Computed values

Si on Ga's site with added H near the interface of Al2SiO5 on GaN(0001), Al$_{2}$SiO$_{5}$/GaN interface 1, gallium-polar (0001) orientation of the GaN, 3.5 Å into the GaN
functional: HSE
remark: one site in one model; shallow levels aren't counted; the passivant doesn't stay bonded at the defect
most stable defect charge state with the Fermi energy at the valence-band maximum of GaN: 2 e
lowest-energy charge state with the Fermi level at the GaN CBM: 0.00 e

Si on Ga's site with added H near the interface of SiO2 on the polar faces of GaN, SiO$_{2}$/GaN interface 1, gallium-polar (0001) orientation of the GaN, 3.3 Å into the GaN
functional: HSE
remark: one site in one model; shallow levels aren't counted; its depth differs with its charge
most stable defect charge state with the Fermi energy at the valence-band maximum of GaN: 2 e
lowest-energy charge state with the Fermi level at the GaN CBM: 0.00 e

O on N's site with added H near the interface of Si3N4 on the polar faces of GaN, 6.0 Å into the GaN from interface 2, the N face, (000-1), of GaN against Si3N4
functional: TASK
remark: one site in one model; shallow levels aren't counted
most stable defect charge state with the Fermi energy at the valence-band maximum of GaN: 2 e
lowest-energy charge state with the Fermi level at the GaN CBM: 0.00 e